W5Si3 in I4/mcm, N at a vacancy of W near W on Si's site, replacing one 8h Si atom; RPBE (remark: not checked against measurements; may not be converged with the cell's size); formation energy relative to that of off-center N on Si's site, at the 8h Si site -0.84 eV
reaction Si2H6* → 2 SiH3* on Rh(111) precovered with 2.5 Me-amd per nm², 1.57 nm² cell, Me-amd: N,N'-dimethylacetamidinate; r2SCAN+rVV10//rev-vdW-DF2 (remark: the same calculation in rev-vdW-DF2 missed its lab check on clean surfaces' barriers; the path may rise further; only an estimate, as no saddle converged; the slab's lower magnetic state isn't used; further bonds break past the saddle); energy of the transition state relative to the gas-phase reactant -0.27 eV
wurtzite GaN in P63mc, S on N's site next to a vacancy of N, charge +1, C1 symmetry, local vibrational mode: the highest of 3, in a phonon gap; HSE06 at r2SCAN's lattice (remark: its lab check passed, but had no case like this); harmonic wavenumber 396 cm-1
AlN(10-10), with one OH on each top Al and one H on each top N, Cl atom (bonded to Al; accepting an H bond from O; one of 3 alike) of intact adsorbed AlCl3, coverage 1.08 per nm²; r2SCAN+rVV10 (remark: the surface is metastable, as it has a lower form; a bond of the surface opens); bond length Cl-Al 2.15 Å; hydrogen-bond length from H to its acceptor (accepted from O) 2.29 Å; height above the adsorbate-free surface's top heavy atom 2.3 Å
α-quartz silicon(IV) oxide in P3221, lithium–nitrogen complex (Li_i–N_O), charge -1, spin 1/2, about C1 symmetry, nucleus: O with 2 Si at 1.60 to 1.74 Å and 1 Li at 1.85 Å, 1.74 Å from the atom with the most spin; DD-PBE0 on HSE06 geometries (remark: this charge is never the stable one); isotropic ¹⁷O hyperfine coupling a -176 MHz; axial ¹⁷O hyperfine coupling b (A∥ = a + 2b) -14.2 MHz; quadrupole coupling eQVzz/h of ¹⁷O -4.87 MHz; net spin on the atom (in its Voronoi cell) 0.120 electrons
α-aluminum(III) oxide, vanadium dopant on an aluminum site, neutral, 2 unpaired electrons, 1e20 defects/cm³, averaged over directions; r2SCAN + T-matrix and Boltzmann transport (remark: this method missed its lab check; leaves out scattering by the defect's spin or reorientation); reduction of the lattice thermal conductivity at 300 K 8.9 %; added thermal resistivity at 300 K 2.5 m K/kW
non-crystalline In–Ga–Zn oxide with [In]:[Ga]:[Zn] = 3:2:1, O atom (neighbours Ga at 1.87 Å (which has 5 O), In at 2.11 Å (6 O), In at 2.12 Å (6 O)), defect-free, quenched sample 7; r2SCAN (remark: not checked against measurements; a learned potential made the glass); initial-state O 1s binding-energy shift (relative to its element's mean in the defect-free film) -0.39 eV
monoclinic HfO2 in P21/c, Al on Hf's site next to Nb on Hf's site, in its lowest form at each charge; r2SCAN (remark: the pair may not be bound; not checked against measurements); relaxation volume (charge -2, Fermi level at the valence band top) 0.1 Å³; relaxation volume (charge -2, Fermi level at the conduction band bottom) -1.6 Å³
1T-PtSe2-monolayer-supported Mn3 cluster, lowest form found, unreacted with the surface; r2SCAN+rVV10 (remark: this method missed its lab check; rests on an intact structure that is metastable against reacting with the surface; a lower structure may have been missed; the flat form may be barely stable, or a saddle; the flat form isn't level); binding energy per atom against isolated adatoms (positive if bound) 0.04 eV; energy to detach one atom as an isolated adatom -0.82 eV; binding energy per atom against free atoms (positive if bound) 1.74 eV
bare Co(0001) surface, surface Co atom (bonded to 9 Co, and to C of the adsorbate; 0.1 Å above the adsorbate-free surface's top heavy atom; one of 3 alike) beside reacted CF2 (split into CF (on Co) and F (on Co)), coverage 1.19 per nm²; r2SCAN ΔSCF on r2SCAN+rVV10 geometries (remark: its lab check passed, but had no case like this; its calibration, in a metal, may not carry over; other products may be lower; about the mean of a spin-split line); core-level Co 2p3/2 binding energy (from the Fermi level, calibrated to one measured line) 778.43 eV
Ga vacancy near the interface of coherently strained In0.5Ga0.5As on InP(001), 8.1 Å into the In0.5Ga0.5As from interface 1, at a site bonded to 4 As; HISS (remark: one site in one model; a metastable level in HSE06; the defect moves or rebonds away from this site; the same calculation in HSE06 missed its lab check); transition level above valence band of In0.5Ga0.5As (+3/+2) 0.37 eV
bixbyite In2O3 in Ia-3, Br on O's site, charge +2, spin 1/2, about C1 symmetry, nucleus: In with 6 O at 2.11 to 2.27 Å, 2.27 Å from the atom with the most spin; r2SCAN on HSE06 geometries (remark: the isotropic part lacks core polarization); isotropic ¹¹⁵In hyperfine coupling a -64.4 MHz; axial ¹¹⁵In hyperfine coupling b (A∥ = a + 2b) -2.25 MHz